{"compound": "a-Ti0.50(Si,Ge)0.50/Si0.5Ge0.5 interface with As replacing Ge at site 3 of the amorphous film (5 Ti and 2 Ge neighbours, sample 3)", "method": "DFT-r2SCAN", "added volume ΔV from the dopant [Å3]": 4.28, "energy left over after taking out the dopant atom [eV]": -0.00051, "magnitude of the residual volume change ΔV_res after dopant removal [Å3]": 1.8}
{"compound": "P_Ge at the a-Ti0.50(Si,Ge)0.50/Si0.5Ge0.5 contact (plane 1, site 2, 2 Ge + 2 Si neighbours, sample 7)", "method": "DFT-r2SCAN", "added volume ΔV from the dopant [Å3]": -3.95, "energy left over after taking out the dopant atom [eV]": 0.00027, "magnitude of the residual volume change ΔV_res after dopant removal [Å3]": 0.22}
{"compound": "arsenic dopant replacing silicon at site 1 of atomic plane 4 (coordinated by 4 Si) at the interface between silicon and amorphous Ti0.50Si0.50, sample 3", "method": "DFT-r2SCAN", "added volume ΔV from the dopant [Å3]": 5.42, "energy left over after taking out the dopant atom [eV]": 0.0018, "magnitude of the residual volume change ΔV_res after dopant removal [Å3]": 0.081}
{"compound": "Se substituting for Si in atomic plane 4 of the interface between amorphous Ti0.33(Si,Ge)0.67 and Si0.5Ge0.5 (site 2, coordinated by 3 Ge and 1 Si, sample 4)", "method": "DFT-r2SCAN", "added volume ΔV from the dopant [Å3]": 7.86, "energy left over after taking out the dopant atom [eV]": 0.00081, "magnitude of the residual volume change ΔV_res after dopant removal [Å3]": 0.036}
{"compound": "B for Si in plane 2 (site 4, with 1 Ti and 4 Si as neighbours) at a contact of amorphous Ti0.50Si0.50 on Si, sample 7", "method": "DFT-r2SCAN", "added volume ΔV from the dopant [Å3]": -11.3, "energy left over after taking out the dopant atom [eV]": 0.0022, "magnitude of the residual volume change ΔV_res after dopant removal [Å3]": 0.14}
{"compound": "B in a void of the film (site 2, with 1 Ti as neighbours) at a contact of amorphous Ti0.33(Si,Ge)0.67 on Si0.5Ge0.5, sample 4", "method": "DFT-r2SCAN", "added volume ΔV from the dopant [Å3]": 1.29, "energy left over after taking out the dopant atom [eV]": 0.0018, "magnitude of the residual volume change ΔV_res after dopant removal [Å3]": 0.083}
{"compound": "antimony dopant replacing silicon at site 4 of atomic plane 3 (coordinated by 4 Si) at the interface between silicon and amorphous Ti0.50Si0.50, sample 15", "method": "DFT-r2SCAN", "added volume ΔV from the dopant [Å3]": 8.61, "energy left over after taking out the dopant atom [eV]": 0.00078, "magnitude of the residual volume change ΔV_res after dopant removal [Å3]": 0.22}